compound  space group  system  theory  mean atomic volume [Å3/atom]
orthorhombic YNiB2  Amm2  pressurized to 4 GPa  OFR2  13
rhombohedral PbSnSSe  R-3m  under biaxial strain of -1% in the (0001) plane  PET-MAD-S 1.6 (machine-learned potential)  27
orthorhombic TaNb4Mo  Cmmm  uniaxial strain ∥ [100]: +1%  DFT (r2SCAN)  18
trigonal NbPt2S5Se  P3m1  -  r2SCAN+D3(BJ)  20